First-principles data

According to HSE06, I-42d CdSnP2(101) on I-42d AgGaSe2(101) (remark: this method missed its lab check) has a valence-band offset (film minus the substrate) of 0.15 eV and a conduction-band offset (film minus the substrate) of -0.05 eV.